First-principles data

Calculations on the initial uptake of bis(cyclopentadienyl)dimethylhafnium after the inhibitor (dimethylamino)trimethylsilane (100 Pa; a layer with a one-molecule gap in each cell wherever it stays) on W(110) (bare) against a-Si₃N₄ terminated by NH₂ at 4.3 per nm² and NH at 4.3 per nm² (at 10 Pa precursor) with transition-state theory on rev-vdW-DF2//r2SCAN+rVV10 (no better than guessing on published processes) (remark: this method missed its lab check on sticking probabilities; first steps on ideal surfaces, not a film's selectivity; one patch of a glass that a learned potential made; the slab has a lower form; this approach missed its lab check on selectivity; uptake on W(110) may be too high) yield a log10[uptake rate on W(110) / uptake rate on Si₃N₄] at 150 °C of 9.5 and a log10[uptake rate on W(110) / uptake rate on Si₃N₄] at 250 °C of 8.2.